Computed values

1. CH4-adsorbed hydroxylated m-HfO2 (-111) surface, 2.3 bridging and 2.3 terminal OH groups/nm², coverage 0.76 per nm², intact: RPBE-D3//r2SCAN+rVV10 (remark: not checked against measurements) adsorption energy (negative if bound) -0.25 eV
2. H2S adsorbed on TiN(111) with a full monolayer of NH at the next N lattice sites, coverage 1.08 per nm², intact: vdW-DF2 (remark: not checked against measurements; an idealized termination) adsorption energy (negative if bound) -0.21 eV
3. atomic F adsorbed on Mo(110), with half a layer of O in threefold hollows (2×1), coverage 0.89 per nm²: rev-vdW-DF2 (remark: not checked against measurements) adsorption energy (negative if bound) -4.92 eV, ΔE_ads relative to ½ F2(g) -3.74 eV
4. MoO2Cl2/Si(100)-(2×1) with OH and H on opposite ends of each dimer and every OH on the same side of the row, coverage 0.85 per nm², intact: HSE06-D3//r2SCAN+rVV10 (remark: not checked against measurements; at best metastable, as a reacted form is lower in r2SCAN+rVV10) adsorption energy (negative if bound) -1.05 eV
5. HCl adsorbed on bare Nb(110), coverage 0.81 per nm², intact: r2SCAN+rVV10 (remark: this method missed its lab check; at best metastable, as a reacted form is lower in r2SCAN+rVV10) adsorption energy (negative if bound) -0.36 eV
6. HCl-adsorbed fluorinated α-Al2O3(1-102) slab with 8.2 terminal and 8.2 bridging F per nm², coverage 0.82 per nm², intact: rev-vdW-DF2//r2SCAN+rVV10 (remark: not checked against measurements; the surface is metastable, as it has a lower form) adsorption energy (negative if bound) -0.20 eV
7. AlEt3 adsorbed on bare Pt(111), coverage 0.94 per nm², intact: r2SCAN+rVV10 (remark: this method missed its lab check; counts from the monomer, though the vapour can be largely dimers; at best metastable, as a reacted form is lower in r2SCAN+rVV10) adsorption energy (negative if bound) -1.64 eV
8. atomic H adsorbed on β-Si3N4(0001) with 6.0 F and 6.0 NH per nm², coverage 0.67 per nm²: r2SCAN+rVV10 (remark: not checked against measurements) adsorption energy (negative if bound) -0.10 eV, ΔE_ads relative to ½ H2(g) 2.23 eV